DFT results

Within rev-vdW-DF2, the band of the twist of CH2 bonded to C and Si (mixed with the rock of CH3 bonded to C; the lower in wavenumber of 2 such; one mode per cell) at the reacting site after the step O-H* + Si(nPr)Cl3 → O-Si(nPr)Cl2* + HCl on HfO2(-111) (monoclinic, hydroxylated, terminal OH 2.3/nm², bridging OH 2.3/nm²) (1.3 nm² supercell) (remark: such values missed their lab check in r2SCAN+rVV10; the product may have lower forms) is found to have a harmonic vibrational frequency of 990 1/cm.
The band of the antisymmetric deformation of CH3 bonded to N (12 modes per cell) at the reacting site before the step O-Mo(NMe2)3* → O-MoH(NMe2)2* + MeN=CH2 (earlier: Mo(NMe2)4 binds at O-H and loses NMe2 as HNMe2) on α-cristobalite SiO2(101) surface with 4.9 single silanol groups per nm² (1.6 nm² supercell) was studied in rev-vdW-DF2 (remark: not checked against measurements), where its surface-normal component of the infrared intensity per cell equals 21 km/mol.
Within rev-vdW-DF2, the band of the O-H stretch of hydrogen-bonded OH bonded to two Al (the lower in wavenumber of 2 such; one mode per cell) at the reacting site after the step O-H* + SiPh(OMe)3 → O-SiPh(OMe)2* + MeOH on α-Al2O3(0001) (hydroxylated, bridging OH: 15.3 nm⁻²) (1.4 nm² supercell) (remark: such values missed their lab check in r2SCAN+rVV10; the product may have lower forms) is found to have a harmonic vibrational frequency of 3450 1/cm.
Within r²SCAN+rVV10, the added Hf atom (originally bonded to 6 F) carrying 4 C2H5 (the surface has 4 F fewer) on HfF4(100) carrying one additional HfF4 formula unit (surface unit cell of 1.52 nm²) is found to have a Bader charge of the Hf atom of 2.26 e, a total ligand charge by Bader partitioning of -1.99 e, an outward displacement of the Hf atom of 1.89 Å, a shortest surface bond of the Hf atom of 2.44 Å and a number of bonds anchoring the hafnium atom to the surface that remain of 1.
a substrate-free ZrO2 film 6 cation layers thick, cut parallel to the (-111) plane of the monoclinic P21/c crystal (with 2 H2O taken up on each face, doped with 2 N for O and 1 O vacancy per 44 Å² cell, dopants in the outermost cation layer) was studied in one-shot HSE06 on r²SCAN+rVV10 orbitals and geometries (remark: not checked against measurements), where its nitrogen doping energy ΔE for film + NH3 → doped film + H2O equals 1.049 eV per N.
Within r²SCAN+rVV10, Ni/Pd(111) (single adatom) (remark: this method missed its lab check on metal adatoms; the slab's magnetism may be an artefact) is found to have an adsorption energy referenced to the isolated gas-phase atom (negative if bound) of -3.790 eV.
Within DFT-PBEsol, a single Rh adatom on Si(100)-(2×1), with one H on each dimer atom (remark: the same calculation in r2SCAN+rVV10 missed its lab check on metal adatoms; the adatom is metastable, as it's lower once it enters or rearranges the surface; it lies within the top layers, so is no ordinary adatom) is found to have an adsorption energy referenced to the isolated gas-phase atom (negative if bound) of -5.734 eV.
The cadmium–cadmium complex (CdIn–CdIn) in indium phosphide (InP) (-1 charge state, S = 1/2, near-C2v symmetry) was studied in DD-PBE0 on HSE06 geometries (remark: probably depends on the cell's size), where its total cadmium spin population equals 0.05 electrons, its total indium spin population equals 0.03 electrons and its total phosphorus spin population equals 0.92 electrons.
An In atom (bonded to 6 O; 2.62 Å from the defect) at interstitial H (charge -1; as a hydroxyl; nearest metals Ga at 2.3 Å, In at 2.4 Å, Ga at 2.6 Å, In at 2.6 Å and In at 3.4 Å) in amorphous In-Ga oxide (In:Ga = 3:1) was studied in DFT-r2SCAN (remark: not checked against measurements; a learned potential made the glass; it may ionize in a larger cell; metals trap two of the electrons, and in HSE06 such forms are almost never as stable as charge +1; without the cell's charged background, about 0.2 eV higher per unit of positive charge; with the core hole its sign may differ), where its initial-state ΔBE(In 1s) vs. the In mean in the defect-free film equals 0.07 eV and its In 1s binding energy shift in the initial-state approximation, relative to the same atom without the defect equals 0.20 eV.
Within PBE0-D3(BJ)/SMD//B3LYP-D4, the hydrolytic cleavage by H3O⁺(aq) of the Si–O bond in SiH3-OH (3 additional explicit H₂O, etchant at 1 mol L⁻¹, associative reaction path) (remark: this method missed its lab check; probably too high, as the hydronium must stay beside the bond) is found to have a relative Gibbs energy of the pre-reactive complex (25 °C, separated reactants as zero) of 23.1 kJ mol⁻¹, a free energy of the adduct intermediate relative to the isolated reactants at 25 °C of 46.6 kJ mol⁻¹ and a Gibbs free energy of the product complex relative to the separated reactants at 25 °C of 23.6 kJ mol⁻¹.
A C atom (bonded to O and S, and to 2 Mo of the surface) of intact adsorbed COS on bare Mo(110) slab (adsorption density 0.89 nm⁻²) was studied in PBEsol ΔSCF on r²SCAN+rVV10 geometries (remark: not checked against measurements; partly dissociated, with a bond stretched by over 18%; at best metastable, as a reacted form is lower), where its C 1s CLS with the bare substrate's work function added, vs. gaseous COS (C site bonded to O and S) equals -5.44 eV.
Within LAK with a full core hole on r²SCAN geometries, an O atom (neighbours Ga at 1.88 Å (which has 5 O), Zn at 2.08 Å (4 O), Zn at 2.10 Å (5 O), In at 2.15 Å (5 O)) in amorphous In-Ga-Zn-O (In:Ga:Zn = 2:1:1) (defect-free, melt-quenched sample 7, broadened by 1 eV, energy scale aligned to the experimental peak of ZnO) (remark: such values missed their lab check; a learned potential made the glass) is found to have a X-ray absorption onset E_onset at the O K edge (0.25 Mb criterion) of 531.93 eV, an O K-edge absorption centroid position in the 528–548 eV window of 538.79 eV, an energy of the 1st of 3 peaks in the oxygen K-edge X-ray absorption spectrum of 534.0 eV, an O K-edge photoabsorption peak location (no. 2 of 3) of 537.6 eV and an O K-edge XANES peak position (peak 3 of 3) of 543.6 eV.
P42/nmc-phase ZrO2 whose cation sites are 12.5% La and whose O sites are 3.12% vacant, the vacancies compensating the dopant (on a (111) polar-phase template at 0% epitaxial strain, in its own energetically favored orientation, one Zr28La4O62 quasirandom configuration) was studied in HSE06 on r²SCAN+rVV10 geometries (remark: not checked against measurements; the polar phase is strongly distorted), where its HOMO offset relative to the polar Pca2_1 film, with levels aligned at the anions equals -0.16 eV and its conduction-band-minimum shift from the polar Pca21 film's value, anion-aligned equals 0.14 eV.
Al(CH3)2ClI* → Al(CH3)2Cl* + I* on η2-CuAl(001) (Al/Cu-terminated, axis convention b < c < a) was studied in harmonic transition-state theory on rev-vdW-DF2 (remark: this method missed its lab check on barriers), where its log10 of the forward rate coefficient in s⁻¹ at 200 °C equals 8.3, its log10 of the forward rate coefficient in s⁻¹ at 300 °C equals 9.1, its log10 of the forward rate coefficient in s⁻¹ at 400 °C equals 9.6 and its log10 of the reverse rate constant in s⁻¹ at 300 °C, per site at unit coverages equals 6.2.
A Zn atom (bonded to 4 O; 3.81 Å from the defect) at an O vacancy (charge +2; the missing O was bonded to 3 In; nearest metals In at 2.3 Å, In at 2.5 Å, In at 3.0 Å, In at 3.6 Å and In at 3.7 Å) in amorphous In-Zn oxide (In:Zn = 5:1) was studied in DFT-r2SCAN (remark: such values missed their lab check; a learned potential made the glass; includes a lasting rearrangement of the glass), where its C_Q (e²qQ/h) of ⁶⁷Zn equals -26.0 MHz and its EFG asymmetry parameter η equals 0.82.
Within LDA on PBEsol geometries, a random distribution of interstitial oxygen in cobalt monosilicide (CoSi) in P213, cubic (defect-to-lattice-site ratio 3.1:100, initial spin moments aligned parallel) is found to have an average local moment magnitude of 0.00 μ_B and a largest absolute magnetic moment on any atom of 0.10 μ_B.
Fe on Hf's site in HfSiO4 in I41/amd (charge +1, spin 7/2, about C1 symmetry, nucleus: O with 1 Si at 1.63 Å, 1 Fe at 2.03 Å and 1 Hf at 2.13 Å, 2.03 Å from the atom with the most spin) was studied in DFT-HSE06, where its ¹⁷O HFC principal value Aii (lowest in magnitude) equals -4.53 MHz, its oxygen-17 hyperfine interaction tensor eigenvalue with the middle absolute value equals -6.14 MHz, its largest-magnitude principal value of the ¹⁷O hyperfine tensor equals -13.7 MHz and its core correction A1c to the ¹⁷O Fermi-contact hyperfine coupling equals 2.48 MHz.
An O atom (bonded to 4 In; 2.59 Å from the defect) at an O vacancy (charge 0; the missing O was bonded to 4 In; nearest metals In at 1.7 Å, In at 2.0 Å, In at 2.3 Å, In at 2.7 Å and In at 3.4 Å) in amorphous In2O3 was studied in DFT-r2SCAN (remark: not checked against measurements; a learned potential made the glass; with the core hole its sign may differ), where its initial-state ΔBE(O 1s) vs. the O mean in the defect-free film equals 0.48 eV and its O 1s binding energy shift in the initial-state approximation, relative to the same atom without the defect equals 0.19 eV.
An ordered monolayer of the carboxylic acid C12H24O2 (R-COOH → RCOO* + H*, R = undecyl, H* on a surface anion) on bare rutile SnO2(110) (3.11 molecules per nm², 2 per cell) was studied in rev-vdW-DF2 (remark: not checked against measurements; sensitive to the slab's thickness), where its grafting energy per molecule from the vapour onto the ungrafted surface (favourable when negative) equals -3.10 eV and its areal reaction energy ΔE/A (uncoated surface and gas as reference, ΔE < 0 favorable) equals -9.6 eV/nm².
Within HSE06 on r²SCAN geometries, an O atom (bonded to 3 Ga at 1.86 to 1.97 Å) in amorphous In-Ga oxide (In:Ga = 1:2) (defect-free, quenched sample 8) (remark: such values missed their lab check; a learned potential made the glass) is found to have a C_Q(¹⁷O) of 5.78 MHz.
Within DFT-r2SCAN, Fe at the Σ5 (310)[001] symmetric tilt grain boundary in fcc Cu (most stable site, one solute atom per 0.81 nm²) is found to have a smallest Fe-Cu spacing around the Fe solute of 2.59 Å, a Bader charge of the Fe solute of 0.56 e, a local magnetic moment of the Fe solute from Hirshfeld analysis of 3.15 μ_B and a Voronoi volume of the Fe solute of 14.3 Å3.
Within RPBE//rev-vdW-DF2, the reaction chd* → cyclo[CH2CHCHCHCHCH]* + H* on Rh(111) precovered with 1.9 acac per nm² (1.57 nm² cell, acac: acetylacetonate, chd: 1,3-cyclohexadiene) (remark: the clean surface's cell may differ in width; the clean surface's value is doubtful) is found to have a transition-state destabilisation relative to the clean surface, both energies referenced to the gas (positive = less stable) of 0.83 eV.
Within TASK, a regular As–As bond with an extra Cl near the interface of As-terminated In0.5Ga0.5As(001) capped by Al2O3 (d = 1.2 Å into In0.5Ga0.5As, interface 1: upper As-term. In0.5Ga0.5As(001)/Al2O3) (remark: one site in one model; one charge is only metastable; includes a wider rearrangement of the stack; the same calculation in HSE06 missed its lab check) is found to have a +2/+1 CTL relative to the In0.5Ga0.5As VBM of -0.43 eV.
a single Zr adatom at a close-packed step of Ta(110) was studied in r²SCAN+rVV10 (remark: the slab's magnetism may be an artefact), where its energy change for attachment to the step from the lower terrace, relative to the terrace site equals -1.236 eV.